r2SCAN+rVV10 predicts that Nd3BiTe2 (Cmmm) has a density of 7.66 g/cm³, an energy above competing phases of 0 meV/atom and a states at Fermi level of 0.49 per eV per atom. r2SCAN+rVV10 gives Sr3SiCl2 (Immm) a density of 3.27 g/cm³, an energy above competing phases of 32 meV/atom and a cohesive energy of 3.87 eV/atom. r2SCAN+rVV10 predicts that InGe₂SbTe₅ (P3m1, #156) has a density of 6.39 g/cm³, an energy above competing phases of 37 meV/atom and a cohesive energy of 3.05 eV/atom. When InGe2SbTe5 (trigonal, P-3m1) is measured, the density is 6.4356 g/cm³ (X-ray density from lattice parameters). r²SCAN predicts that eta-TiNi₃ has a density of 8.18 g/cm³, an energy above competing phases of -98 meV/atom, a cohesive energy of 5.11 eV/atom and a states at Fermi level of 0.17 per eV per atom. r²SCAN predicts that CdMo6Se8 (R-3) has a density of 6.95 g/cm³, an energy above competing phases of 31 meV/atom, a cohesive energy of 4.27 eV/atom and a states at Fermi level of 0.65 per eV per atom. r²SCAN gives Ti4O (P312) a density of 4.80 g/cm³, a cohesive energy of 5.52 eV/atom and a states at Fermi level of 0.674 per eV per atom. r2SCANh gives MgHg₁₂Cd₁₁O₂₄ (C2/m, #12) a density of 8.80 g/cm³ and an energy above competing phases of 3 meV/atom. r2SCAN+rVV10 gives Al₅Sb₃Te₃ (Pmm2, #25) a density of 4.35 g/cm³, an energy above competing phases of 7 meV/atom and a cohesive energy of 3.50 eV/atom. r²SCAN predicts that alpha-LiAlO₂ has a density of 3.43 g/cm³ and a cohesive energy of 5.68 eV/atom. When it is measured, the density is 3.4 g/cm³ (α, theoretical density). r2SCAN+rVV10 gives C₂O₂N₂Br₂ (P2₁/c, #14) a density of 2.97 g/cm³, an energy above competing phases of 391 meV/atom and a cohesive energy of 4.35 eV/atom. r²SCAN predicts that ZrGeSi (Cmcm) has a density of 6.06 g/cm³, a cohesive energy of 5.37 eV/atom and a states at Fermi level of 0.215 per eV per atom. r²SCAN predicts that LaPt₃ (Pm3̄m, #221) has a density of 16.07 g/cm³, an energy above competing phases of 141 meV/atom, a cohesive energy of 6.13 eV/atom and a states at Fermi level of 0.58 per eV per atom. PBEsol predicts that CrTi₂O₆ (P3̄1m, #162) has a density of 4.63 g/cm³, an energy above competing phases of 137 meV/atom and a states at Fermi level of 0.20 per eV per atom. r²SCAN predicts that Tl₂MgSiTe₄ (I4̄2m, #121) has a density of 6.22 g/cm³, an energy above competing phases of -9 meV/atom and a cohesive energy of 2.94 eV/atom. r²SCAN predicts that Rb₃AlO₃ (C2/m, #12) has a density of 4.04 g/cm³, an energy above competing phases of -62 meV/atom and a cohesive energy of 4.15 eV/atom. r²SCAN predicts that Na6Sr18FeRu5O36 (P-3) has a density of 5.16 g/cm³, an energy above competing phases of 0 meV/atom and a cohesive energy of 5.11 eV/atom. r²SCAN gives MgIrIn (Pmmm, #47) a density of 8.97 g/cm³, an energy above competing phases of 23 meV/atom, a cohesive energy of 4.13 eV/atom and a states at Fermi level of 0.30 per eV per atom. r²SCAN gives ordered Mg₀.₅Zn₀.₅O (Pnma, #62) a density of 4.90 g/cm³, an energy above competing phases of 216 meV/atom and a cohesive energy of 4.30 eV/atom. PBEsol predicts that Hf₆CoGa₂ (P6̄2m, #189) has a density of 12.60 g/cm³, an energy above competing phases of -15 meV/atom and a states at Fermi level of 1.19 per eV per atom. r2SCAN+rVV10 gives Al₂SnO₅ (C2/c, #15) a density of 5.28 g/cm³, an energy above competing phases of 63 meV/atom and a cohesive energy of 5.93 eV/atom. r²SCAN predicts that FeAl₆ (Cmcm, #63) has a density of 3.53 g/cm³, an energy above competing phases of 5 meV/atom, a cohesive energy of 3.88 eV/atom and a states at Fermi level of 0.32 per eV per atom. As measured, FeAl6 (Cmcm) has a density of 3.45 g/cm³ (orthorhombic). r2SCAN+U gives FeIn₇V₈O₂₈ (C2, #5) a density of 4.90 g/cm³. r²SCAN gives Ta₂MoIr (Fm3̄m, #225) a density of 16.60 g/cm³, an energy above competing phases of 31 meV/atom, a cohesive energy of 7.61 eV/atom and a states at Fermi level of 0.69 per eV per atom. r²SCAN predicts that TlNiS (P4/nmm, #129) has a density of 7.99 g/cm³, an energy above competing phases of 99 meV/atom, a cohesive energy of 3.51 eV/atom and a states at Fermi level of 0.40 per eV per atom.